Simulation summary

amorphous HfO<sub>2</sub> with no terminating surface groups, reaction [C6H7N]* + HfCl4 → [C6H7N]·HfCl4* at a full inhibitor layer of aniline (bound by aniline → C6H6N* + H*; 1.7 per nm²), 1.19 nm² of surface per supercell
functional: r2SCAN+rVV10
remark: not checked against measurements; one patch of a glass that a learned potential made
ΔE, separated reactants → adsorbed products: -1.72 eV
E(separated products) − E(separated reactants): 1.20 eV